DFT results

Q: What does r²SCAN-D4//ωB97X-D3(BJ) give for the prereaction complex for the ligand exchange IrF6(g) + SiH2Cl2(g) → IrClF5(g) + SiH2ClF(g) (spin-3/2 state) (remark: not checked against measurements; strong spin-orbit coupling is left out)?
A: The enthalpy at 298 K relative to the separated reactants is 85.7 kJ/mol.

Q: What does LAK + defect scattering theory give for an aluminum dopant on a silicon site (Al_Si) in nickel disilicide (NiSi2) (#225) (remark: not checked against measurements; the real crystal may never be dilute in its defects)?
A: The residual resistivity in the dilute limit is 1.99 μΩ cm per at.%.